| formula | symmetry | theory | remark | result |
|---|---|---|---|---|
| TaAs2 | C2/m | sX-LDA | - | calculated band gap 0.00 eV |
| Co7Ge | Pmm2 | PBEsol | - | volume 10.7 Å³/atom |
| Ba2LaNbO6 | C2/m | TPSS | - | calculated band gap 3.22 eV |
| Al<sub>2</sub>InAs<sub>3</sub> | Cc | PBEsol | - | energy of formation -0.35 eV/atom |
| IrAlO4 | I41md | MS-B86bl | - | reflectance at 589 nm 28.99 %; refractive index at 589 nm 2.301; extinction coefficient at 589 nm 1.437; refractive index at 193 nm 2.514; extinction coefficient at 193 nm 1.222 |
| WP2 | C2/m | TM | - | density of states within about 0.2 eV of the Fermi level 0.294 states/eV per atom |
| TiScY<sub>2</sub>O<sub>6</sub> | R-3 | mBJ | doubtful | hole mass (harmonic mean over directions) 7.888 m_e |
| Al<sub>2</sub>Bi<sub>2</sub>BaO<sub>7</sub> | R32 | TPSS | doubtful | hole mass (harmonic mean over directions) 1.743 m_e |